Calculated properties

LiMgSc₈Au₂Zn₄ [No. 10] / PBEsol / electronic density of states near the Fermi level (within about 0.4 eV): 0.904 states/eV per atom
Ir₂RhTe₈ [No. 2] / r2SCAN / electronic density of states near the Fermi level (within about 0.4 eV): 0.319 states/eV per atom
V₂Cr₄C₃N₃ [No. 156] / r2SCAN+rVV10 / electronic density of states near the Fermi level (within about 0.4 eV): 0.369 states/eV per atom
PdAg2Cu3Sn6 [P3m1], -1% uniaxial strain along [0001] / vdW-DF-cx / electronic density of states near the Fermi level (within about 0.4 eV): 0.367 states/eV per atom
Pt10NiPd [P2/m] / PBEsol / electronic density of states near the Fermi level (within about 0.4 eV): 1.172 states/eV per atom / spin polarisation of the electronic states near the Fermi level: -4.02 % / maximum atom-resolved spin moment: 0.362 μ_B
W3GaC2 [P63/mmc] / r2SCAN-L / electronic density of states near the Fermi level (within about 0.4 eV): 0.617 states/eV per atom
Cu₃IrCd₈ [No. 221] / BEEF-vdW / electronic density of states near the Fermi level (within about 0.4 eV): 0.419 states/eV per atom / G_H: 5.71 GPa / Young's modulus (Voigt–Reuss–Hill average): 16.49 GPa / second-order elastic constant C11: 63.87 GPa / second-order elastic constant C12: 42.67 GPa / second-order elastic constant C44: 3.67 GPa
NbW₃Se₈ [No. 25] / GFN1-xTB (tight binding) / electronic density of states near the Fermi level (within about 0.4 eV): 0.360 states/eV per atom